Task: estimate the ωB97M-V/SMD//B3LYP-D4 with no outer waters result for the aqueous equilibrium [MoO4]²⁻ + C6H6O2 ⇌ [MoO3(C6H4O2)]²⁻ + H2O (ligand, in any protonation state: catecholate) (remark: not checked against measurements, and ωB97M-V/SMD's mean absolute error on binding constants is 8.1 log units).
Answer: log10 of the equilibrium constant at 25 °C 1.6 and standard Gibbs energy of reaction at 25 °C -9.3 kJ/mol

Task: estimate the HSE06 result for the Al–vacancy complex (Al(Hf)–V(O)) in HfZrO4 in Pc (polar orthorhombic phase, Hf and Zr in alternate (001) planes, charge +2, spin 1/2, on the O site with 2 Hf and 2 Zr at a mean 2.19 Å, about C1 symmetry, nucleus: O with 1 Al at 1.96 Å, 1 Hf at 2.05 Å and 1 Zr at 2.19 Å, 2.39 Å from the atom with the most spin).
Answer: net p spin on the atom (in its PAW sphere) 0.152 electrons

Task: estimate the rev-vdW-DF2//r²SCAN+rVV10 result for the reaction H2(g) + CH3* → H* + CH4(g) (exchange with a surface group; the molecule's H atom bonds to the surface group's C atom, and the rest of the molecule stays on the surface) at a surface Ga atom at the trench's edge on otherwise clean (001) surface of GaAs in the β2(2×4) structure (a neighbouring As bears H, 2.55 nm² cell) (remark: not checked against measurements).
Answer: activation barrier (from the adsorbed state) 2.23 eV, transition-state energy (relative to the separated reactants) 2.17 eV, reverse barrier (from the adsorbed products) 2.58 eV and overall barrier (largest rise from any state to a later one, desorption included) 2.23 eV

Task: estimate the r²SCAN+rVV10//rev-vdW-DF2 result for the reaction AlH(CH3)2* → AlH(CH3)* + CH3* on Al-terminated γ-TiAl(110) (remark: this method puts whole depositions too far uphill; the slab's lower magnetic state isn't used).
Answer: reaction energy (each species adsorbed separately) 0.14 eV

Q: What does rev-vdW-DF2//r²SCAN+rVV10 give for the reaction Ga(acnac)* + F* + Hacnac(g) → Ga(acnac)2* + HF(g) (acnac = 4-iminopent-2-en-2-olate) at a top Ga atom (originally bonded to 3 F and 2 O) on fluorinated beta-Ga2O3(010), 11.6 F/nm² (1.37 nm² cell) (remark: not checked against measurements; a state may be metastable; the surface is metastable, as it has a lower form)?
A: The reaction energy of the ligand's uptake is -0.21 eV.

Task: estimate the rev-vdW-DF2 with spin-orbit coupling result for a 5-monolayer-thick MoS2 film stacked AbA/BcB/AbA/BaB/AcA from bottom to top (sites lettered from the bottom, anions in capitals) (remark: not checked against measurements).
Answer: conduction band minimum relative to the vacuum above (at 0.53 of the way from Γ to K) -4.642 eV, share of the conduction band minimum on layer 1 from the bottom 8 %, share of the conduction band minimum on layer 2 from the bottom 19 %, share of the conduction band minimum on layer 3 from the bottom 42 %, share of the conduction band minimum on layer 4 from the bottom 26 % and share of the conduction band minimum on layer 5 from the bottom 6 %

Q: What does r²SCAN+rVV10 give for the short-circuited WN(0001)/Pca2_1-ZrO2(001)/WN(0001) heterostructure with each electrode terminated by its N plane (8 cation planes thick, NiAs-type WN strained to fit the film, abrupt single-domain model, polarization counted from cubic fluorite, planes counted from the interface that the polarization points away from) (remark: not checked against measurements; the electrode is strained by up to 6.8%; an electrode reconstructed)?
A: The density of states at the Fermi level in cation plane 1 is 0.0044 per eV per cation, the density of states at the Fermi level in cation plane 2 is 0.00017 per eV per cation, the density of states at the Fermi level in cation plane 3 is 1.1e-05 per eV per cation, the density of states at the Fermi level in cation plane 4 is 1.4e-06 per eV per cation, the density of states at the Fermi level in cation plane 5 is 9.5e-06 per eV per cation and the density of states at the Fermi level in cation plane 6 is 0.00013 per eV per cation.

Task: estimate the HSE06 on r²SCAN geometries result for a Zn atom (neighbours O at 1.83, 1.88 and 1.88 Å; nearest metal Zn at 2.95 Å; 2.43 Å from the defect) at an O vacancy (charge +2; the missing O was bonded to 2 In and 1 Zn; nearest metals Zn at 2.4 Å, Zn at 2.8 Å, In at 2.9 Å, Ga at 3.9 Å and Zn at 4.0 Å) in low-density a-InGaZnO4 (ρ = 4.75 g/cm³) (remark: such values missed their lab check; a learned potential made the glass; includes a lasting rearrangement of the glass).
Answer: quadrupole coupling C_Q of ⁶⁷Zn 55.3 MHz and field-gradient asymmetry η 0.36